First-principles data

* amorphous SiO₂ film surface with an areal OH density of 4.1/nm², reaction CoCp(CO)2 → Co(C5H5)(CO)* + CO (CoCp(CO)2 = dicarbonyl(cyclopentadienyl)cobalt) at a full inhibitor layer of (dimethylamino)trimethylsilane (bound by SiMe3(NMe2) + H* → SiC3H9* + C2H7N; 2.8 per nm²), less one molecule per cell,, 1.45 nm² slab cell, gas phase at 10 Pa: transition-state theory on HSE06-D3(BJ)//r2SCAN+rVV10 (remark: not checked against measurements; its electronic state is in doubt; no saddle was found; one patch of a glass that a learned potential made; the products lie above the transition state; the slab has a lower form; with estimated vibrations) log10 of the site-normalised net rate (s⁻¹) at 150 °C, parallel reactions not considered -14.7, log10 of the site-normalised net rate (s⁻¹) at 250 °C, parallel reactions not considered -11.9, log10 of the site-normalised net rate (s⁻¹) at 350 °C, parallel reactions not considered -9.9
* bare Pt(111) surface, reaction Hf(NMe2)4 → Hf(NMe2)3* + NMe2* (Hf(NMe2)4 = tetrakis(dimethylamido)hafnium) at a full inhibitor layer of butylphosphonic acid (bound by BuPO3H2 → PC4H10O3* + ½ H2; 4.8 per nm²), less one molecule per cell,, supercell area of 1.67 nm²: optB88-vdW//r2SCAN+rVV10 (remark: not checked against measurements; a surface atom is drawn up, over an unknown barrier; from a constrained structure, not a true saddle; the reference layer relaxed to a lower form) TS energy relative to separated reactants 2.55 eV, activation energy E_a referenced to the adsorbed state 4.07 eV, shift of the transition-state energy by the inhibitor, inhibited less uninhibited surface, each at its best site 5.21 eV
* bare W(110), dimethylbis(methylcyclopentadienyl)hafnium adsorbed on a full inhibitor layer of acetic acid (bound by AcOH → C2H3O2* + ½ H2; 7.4 per nm²), less one molecule per cell,, 1.48 nm² cell: r2SCAN+rVV10 (remark: not checked against measurements; its electronic state is in doubt) E_ads of the molecule (negative = bound) -0.46 eV
* clean TiN(100), reaction C2H5S* → C2H5* + S* at a full inhibitor layer of diethyl disulfide (bound by Et2S2 → 2 C2H5S*; 2.8 per nm²), supercell area of 1.78 nm²: rev-vdW-DF2//r2SCAN+rVV10 (remark: r2SCAN+rVV10 missed its lab check on layers' densities and losses; the products may lie far above their lowest places) E_rxn, adsorbed final state 1.51 eV